Simulation summary

Calculations on α-cadmium orthotellurate with r2SCAN+rVV10 yield a formation energy from the elements of -1.37 eV/atom. Calculations on Co9GaB8C (Cmcm) (spin-restricted) with r²SCAN yield a density of 7.56 g/cc, an atomization energy per atom of 5.42 eV/atom and a D(E_F) of 0.54 per eV per atom.